Simulation summary

At the diffusion Monte Carlo on cohesion (with LDA's fixed nodes) level, BaSiN2 (Cmce) shows a DMC cohesive energy of 5.43 eV atom⁻¹.

According to diffusion Monte Carlo on cohesion (with LDA's fixed nodes), rock-salt barium telluride has a DMC cohesive energy of 4.284 eV atom⁻¹. In the lab, BaTe (Fm-3m) shows a cohesive energy of 707 kJ/mol (heats of formation).

At the diffusion Monte Carlo on cohesion (with LDA's fixed nodes) level, Sr3Al2O6 (tristrontium aluminate) (R-3) shows a DMC cohesive energy of 5.84 eV atom⁻¹.

According to diffusion Monte Carlo on cohesion (with LDA's fixed nodes), zinc-blende copper(I) iodide has a DMC cohesive energy of 2.52 eV atom⁻¹. Experimentally, it has a cohesive energy of 2.65 eV per atom.